Simulation summary

Formula	Space group	System	Theory	Remark	Result	experiment
Ir₃Ni₇(100)	C2/m	12.6 Å thick film	v2-sregTM	-	work function 4.74 eV	-
NbCr(110)	Pm3̄m	10.8 Å thick film	LDA	-	density of states within about 0.2 eV of the Fermi level 1.139 states/eV per atom	-
MoSi2-type Ti₂Pd	I4/mmm	Bi_Pd, 1 in every 9 substituted	r2SCAN+SOC	-	density of states within about 0.4 eV of the Fermi level 0.779 states/eV per atom	-
Cu₃ZnAl₂(001)	Imma	6.3 Å thick film	r2SCAN	-	surface energy 1.14 J/m²	-
MgCd₄S₂Se₃	Cm	neutral V_S (next to 4 Cd), calculated in a cell of 30 atoms	PBEsol	doubtful: it relaxed to a cell whose proportions differ from the given one's by over 8%	calculated widest gap near the Fermi level 1.105 eV; calculated gap between filled and empty levels 1.105 eV	-
YScPd₄Sn₂	R3̄m	-	PET-OMAD-S (machine-learned potential)	-	volume 18.0 Å³ per atom	-
chromium gallium carbide MAX phase	-	Sb_Ga, 1 in every 8 substituted	PBEsol+DMFT	-	largest lasting moment of a d shell in the paramagnet 0.467 μB; largest instantaneous moment of a d shell 1.981 μB	-
AgBiW2O8	C2/m	neutral Bi interstitial, 24-atom cell, from the pure elements	r2SCAN	-	formation energy 3.71 eV	-
Ta₃Mo₃CN₅	P2	-	r2SCAN	-	density of states within about 0.4 eV of the Fermi level 0.311 states/eV per atom; shear modulus (Hill average) 230.9 GPa; Young's modulus (Hill average) 570.7 GPa; energy of mixing from TaMoN2 and TaMoC2 in the Pmm2 structure -65.34 meV/atom; Poisson's ratio (Hill average) 0.236; longitudinal speed of sound in a polycrystal 7.445 km/s	-
α-zirconium chloronitride	Pmmn	-	HSE06+D3(BJ)	doubtful	electron effective mass 0.53 electron masses	-
Mg₅In₄Ga	P4/mmm	Pb_In (site 2 of 2), 1 in every 16 substituted	PBEsol	doubtful	substitution energy 0.12 eV	-
strontium zirconium oxide	C2/m	neutral Zrᵢ, calculated in a cell of 40 atoms	MS-B86bl	doubtful: the moment doesn't fit the electron count, so bands are partly filled on this k-mesh	net spin moment of the cell 1.334 μB; largest spin moment on one atom 0.472 μB	-
Mg₈Ru₄Al₃In	Imm2	-	PET-OMat-S (machine-learned potential)	-	formation energy -0.15 eV per atom	-
Ga₄As₃Sb	I4̄2m	neutral Ga_Sb, calculated in a cell of 32 atoms	HSE06	-	calculated widest gap near the Fermi level 0.625 eV; calculated gap between filled and empty levels 0.000 eV	GaAs0.75Sb0.25 (alloy, F-43m): band gap 1.08 eV (film, 300 K, photoemission)
Ca₂BiSbO₆	R3	neutral Biᵢ, 40-atom supercell, elemental reference states	HSE06	doubtful: it includes the strain energy of another functional's geometry	formation energy 5.45 eV	-
Ca₂LaIr	Pnma	-	HSEsol	-	calculated band gap 0.00 eV	-
Mn₃Sn(0001)	P6₃/mmc	4.2 Å thick film	LDA	-	density of states within about 0.2 eV of the Fermi level 1.624 states/eV per atom; spin polarisation near the Fermi level 1.24 %; largest spin moment on one atom 2.338 μB	-
NiNbO₄	I4₁md	-	r2SCAN	-	volume 10.6 Å³ per atom	-
Hf2N2O	C2/m	(100) surface, 4.4 Å film	PBEsol	-	surface energy 2.03 J/m²	-
BaCaAsF	-	(101) film, about 8 Å thick (on the ordered crystal's own axes)	sX-LDA	-	electron affinity 2.17 eV	-
vanadium(IV) selenide	Cmce	ultrathin sheet, layer number N = 1	r2SCAN+D3(BJ)	-	electron affinity 5.24 eV	-
CaPtGe	Imm2	Al_Pt, 1 in every 8 substituted	r2SCAN	-	density of states within about 0.4 eV of the Fermi level 0.282 states/eV per atom	-
YSc₂GaN	P4/mmm	neutral Bᵢ, calculated in a cell of 30 atoms	HISS	-	density of states within about 0.4 eV of the Fermi level 0.321 states/eV per atom	-
LaAuIn(001)	Pnma	12.3 Å thick film	HSE06	doubtful: it includes the strain energy of another functional's geometry	surface energy 1.06 J/m²	-